Calculated properties

crystal  symmetry  case  method  remark  equilibrium activation energy for diffusion by the vacancy mechanism, relative to its most stable site [eV]
cubic W  Im-3m  solute Ir atoms  optB86b-vdW on r²SCAN geometries  the same calculation in r2SCAN missed its lab check on differences between solutes  4.22